Simulation summary

| Formula | Space group | System | Functional | Remark | Result |
|---|---|---|---|---|---|
| Na4InRh3Se8 | R-3m | - | r2SCAN meta-GGA | - | volume 21.3 Å³ per atom |
| Cu2HgSiS2Te2 | C2 | Ag-for-Cu substitution, site fraction 1/8 | vdW-DF | doubtful: it includes the strain energy of another functional's geometry | substitution energy 0.02 eV |
| ordered Cs0.75Rb0.25SrSb | I4mm | - | DFT (PBEsol) | - | hole mass (harmonic mean over directions) 0.833 m_e; shear modulus (Hill average) 7.17 GPa; Young's modulus (Hill average) 18.75 GPa; highest zone-centre vibration of the computed cell 148.2 cm⁻¹; energy of mixing from RbSrSb and CsSrSb in the P4/nmm structure 0.784 meV/atom; Poisson's ratio (Hill average) 0.307 |
| Hf2PtS3Se3 | - | P-for-Se substitution (site 1 of 3) in a sheet, site fraction 1/9 | DFT-LDA | doubtful | work function 6.02 eV |
| Fe2Co2PtNi3 | Pmm2 | neutral vacant Fe site (next to 2 Co, 6 Ni and 4 Pt), 32-atom simulation cell, with respect to the elemental phases | DFT (PBEsol) | - | formation energy 1.53 eV |
| Sn4SbP2 | R-3m | (10-11) surface, 10.5 Å film | r2SCAN meta-GGA | - | work function 4.59 eV |
| Cs2SnCl2At2(100) | I4/mmm | 13.9 Å slab | TM | - | ionization energy 4.65 eV |
| Nb6WIr | Amm2 | - | PET-OMat-S (machine-learned potential) | - | shear modulus (Hill average) 61.22 GPa; Young's modulus (Hill average) 167.4 GPa; Poisson's ratio (Hill average) 0.367 |
| Hg2ZnTe3 | I-4m2 | - | Stillinger-Weber (force field) | - | elastic constant C44 17.68 GPa; Poisson's ratio (Hill average) 0.344; longitudinal speed of sound in a polycrystal 3.006 km/s; transverse speed of sound in a polycrystal 1.464 km/s; elastic Debye temperature 154.6 K |
| ordered Cd0.25Hg0.125Zn0.625S | P1 | - | r2SCAN meta-GGA | - | lattice constant a 3.919 Å; lattice constant b 7.586 Å; lattice constant c 12.28 Å |
| BaCu2O2 | I4_1/amd | - | DD-PBE0 | - | theoretical widest gap near the Fermi level 2.734 eV; theoretical gap between filled and empty levels 2.734 eV |
| Au4Zn(10-11) | R-3m | 10.0 Å slab | HSE06 hybrid DFT | - | theoretical band gap 0.00 eV |
| Pd5Ge | C2/m | - | DFT (PBEsol) | - | density of states within about 0.4 eV of the Fermi level 0.754 states/eV per atom |
| CoRhAs2(010) | P2_1/m | 7.0 Å slab | r2SCAN meta-GGA | - | surface energy 1.23 J/m² |
| InGeS3 | P-31m | ultrathin sheet, 2 layers thick | r²SCAN+D3(BJ) | - | cleavage energy 0.28 J/m² |
| ordered In0.25Al0.75P | P-4m2 | neutral In on the Al site (site 1 of 4), 32-atom simulation cell, with respect to the elemental phases | r2SCAN meta-GGA | - | formation energy 0.82 eV |